First-principles data

Crystal & System & Functional & Remark & Calculated mean energy of the second-lowest Ti d level in the gap (above the valence band edge) [eV] & Calculated bottom of the second-lowest Ti d level in the gap (above the valence band edge) [eV] & Calculated top of the second-lowest Ti d level in the gap (above the valence band edge) [eV] & Filling of the second-lowest Ti d level in the gap [%] & Share on Ti of the second-lowest Ti d level in the gap [%] \\
\hline
4H-SiC (P63mc) with Ti on 1.56% of the C sites (7.6×10²⁰ cm⁻³) & periodic array of neutral dopants, site beside 4 Si (quasi-cubic), at the undoped r2SCAN lattice, site symmetry m, no spin-orbit coupling & TASK on r²SCAN geometries & not checked against measurements & 1.93 & 1.82 & 2.01 & 100 & 49 \\